First-principles data

Task: estimate the DFT (r2SCAN) result for an O atom (bonded to 3 In and 1 Zn; 2.60 Å from the defect) at interstitial H (charge -1; as H on metal; nearest metals Zn at 1.7 Å, Zn at 1.9 Å, In at 2.2 Å, Ga at 2.7 Å and Ga at 3.1 Å) in amorphous phase of InGaZnO4 (3 K/ps quench) (remark: not checked against measurements; a learned potential made the glass; usually not the lowest form at this charge; includes a lasting rearrangement of the glass; without the cell's charged background, about 0.2 eV higher per unit of positive charge; with the core hole its sign may differ).
Answer: initial-state contribution to the O 1s binding energy shift from the average over O atoms in the defect-free film 0.39 eV and defect-induced initial-state shift in the O 1s binding energy of the same atom -0.16 eV